formula  symmetry  functional  formation energy per atom [eV/atom]  experiment
CsIO3  R3m  vdW-DF2  -1.09  CsIO3 (phase not stated): formation enthalpy -525.9 kJ/mol, or -1.09 eV/atom (298 K)